[r2SCAN] CsAcSe2 (space group P63/mmc), -0.8% biaxial strain in the (11-20) plane: atomic volume = 38.5 Å3/atom
[r2SCAN] SrMg6Y (space group P4/mmm, tetragonal): ρab (phonon-limited, 300 K) = 22.00 uOhm cm, c-axis ρe-ph at 300 K = 17.18 uOhm cm, electron-phonon mass enhancement parameter λ = 0.380, mean free path of electrons at 300 K = 6.898 nm
[PBEsol] Y3AgZn3Si2 (space group P-62m): ρ(300 K) = 34.8 uOhm cm
[r2SCAN] CsCaP (space group P4/nmm, tetragonal): theoretical minimum direct band gap = 2.117 eV
[HSE06] HgCd3Se4 (space group P-43m), on the lattice of HgZn3Se4: mean NN distance = 2.517 Å, average distance from the Cd site to its 4 nearest neighbors = 2.514 Å
[LMBJ] Ga2S2Te (space group Cc, monoclinic), ε_[100] = -3%, uniaxial: theoretical minimum direct band gap = 2.618 eV
[PBEsol] α′-gallium sesquisulfide (space group Cc, monoclinic), (001) in-plane biaxial strain of +2.4%, no out-of-plane cell relaxation: static k value = 10.3 [expt.: unstrained Ga2S3 (γ, F-43m): static permittivity = 7.5 (298 K, infrared reflectivity)]
[HISS+SOC] PbLaS2F (space group P4/nmm, tetragonal): electron effective mass = 0.44 mₑ
[PET-OMAD-S+D3(BJ) (machine-learned potential)] aluminium monoselenide (space group R-3m, rhombohedral): frequency of the lowest Γ-point optical mode (negative values denote imaginary frequencies) = 35.40 cm^-1
[HSE06] BaSr3Hg4In4 (space group Pm): atomic volume = 30.0 Å3/atom
[LDA] SnPtSe4 (space group P2/m, monoclinic): DOS near EF (about ±0.2 eV) = 0.382 states/eV per atom
[PBEsol] Au4Pd3 (space group I4/mmm): Voigt–Reuss–Hill shear modulus = 43.82 GPa, Young's modulus (Voigt–Reuss–Hill average) = 122.0 GPa, elastic constant C11 = 253.6 GPa, elastic constant C12 = 135.3 GPa, elastic constant C13 = 173.1 GPa, elastic constant C33 = 216.9 GPa
[r2SCAN] PdIn (space group Pm-3m, cubic): atomic volume = 17.4 Å3/atom
[HSE06] Sc2AsN (space group P4/mmm): DOS near EF (about ±0.4 eV) = 0.040 states/eV per atom
[r2SCAN] VTa (space group Cmmm), on the lattice of VMo: mean NN distance = 2.609 Å, average distance from the Ta site to its 8 nearest neighbors = 2.655 Å
[r²SCAN+SOC] YRu2P2 (space group I4/mmm): DOS near EF (about ±0.2 eV) = 0.357 states/eV per atom